{"compound": "PdCo3SiGe3", "space_group": "Cm", "method": "PBEsol", "remark": "without LO-TO splitting", "highest-frequency Γ mode without LO–TO splitting [cm⁻¹]": 457}
{"compound": "La3Pd4Ga4", "space_group": "Immm", "method": "PET-OMAD-S (machine-learned potential)", "remark": "doubtful: it relaxed to a cell whose proportions differ from the given one's by over 8%; without LO-TO splitting", "highest-frequency Γ mode without LO–TO splitting [cm⁻¹]": 208}
{"compound": "CaLa2RhO6", "space_group": "R-3", "method": "r²SCAN", "remark": "without LO-TO splitting", "highest-frequency Γ mode without LO–TO splitting [cm⁻¹]": 665}
{"compound": "CaPdO3", "space_group": "P63/mmc", "method": "SevenNet-0 (machine-learned potential)", "remark": "without LO-TO splitting", "highest-frequency Γ mode without LO–TO splitting [cm⁻¹]": 651}
{"compound": "MnCu5", "space_group": "Amm2", "method": "PET-OMat-S (machine-learned potential)", "remark": "not the ground state; without LO-TO splitting", "highest-frequency Γ mode without LO–TO splitting [cm⁻¹]": 251}
{"compound": "ScRhSn", "space_group": "Pnma", "method": "MACE-MPA-0 (machine-learned potential)", "remark": "without LO-TO splitting", "highest-frequency Γ mode without LO–TO splitting [cm⁻¹]": 227}
{"compound": "RuPt", "space_group": "P4/mmm", "system": "+1.12% shear strain between [001] and [100]", "method": "vdW-DF-C09", "remark": "without LO-TO splitting", "highest-frequency Γ mode without LO–TO splitting [cm⁻¹]": 212}
{"compound": "AuCu3-type UAl3", "method": "HSE06", "remark": "not the ground state; doubtful; without LO-TO splitting", "highest-frequency Γ mode without LO–TO splitting [cm⁻¹]": 266}